DFT results

* ordered AlAs0.5Sb0.5 (R3m): DFT (LDA) reciprocal of the direction-averaged inverse hole effective mass 0.195 mₑ, Hill shear modulus 34.05 GPa, VRH Young's modulus 86.65 GPa, elastic constant C11 114.1 GPa, elastic constant C12 39.74 GPa
* ordered Ga0.5Al0.5P (R3m), -3% (0001) biaxial strain: DFT (PBE) lattice parameter a 3.767 angstrom, c lattice constant 19.70 angstrom, crystal density 3.264 g/cm³, average nearest-neighbor distance 2.288 angstrom, shortest bond length from P to its first coordination sphere 2.218 angstrom, d_max from P to its first coordination shell 2.360 angstrom
* W2SeTe3 (P-6m2), P3m1 order with 0% unlike pairs: DFT (LDA) reciprocal of the direction-averaged inverse hole effective mass 0.602 mₑ
* TiHf2C2N (I4mm): LAK (remark: doubtful: it includes the strain energy of another functional's geometry) enthalpy of formation -1.31 eV per atom
* SnSiGeAs4 (P2), -0.5% biaxial strain in the (001) plane: SevenNet-l3i5+D3(BJ) (machine-learned potential) volume 24.1 Å³ per atom
* La2CdSn (Amm2): DFT (PBE) crystal density 6.505 g/cm³, average nearest-neighbor distance 3.181 angstrom, lattice parameter a 4.623 angstrom, length of lattice vector b 4.663 angstrom, c lattice constant 12.05 angstrom, mean Sn-site bond distance (CN = 9) 3.320 angstrom
* Hf2N4NbTi (Pmn2_1): rSCAN volume 10.8 Å³ per atom
* NiO3Zn2 (P-3m1): DFT (r2SCAN) magnetization M 0.00 μ_B/atom
* VMoS3Se (P3m1): r²SCAN+rVV10 magnetization M 0.16 μ_B/atom
* Ge3Si2Sn (Imm2), +2.4% (001) biaxial strain: DFT (PBEsol) (remark: doubtful: the gap is so narrow that the bands may be crossed or inverted) calculated E_gap 0.02 eV
* PbSiS4 (I-4), at 3 GPa: B3PW91 calculated E_gap 1.64 eV
* rhombohedral K2O3Sn2: DFT (LDA) enthalpy of formation -1.68 eV per atom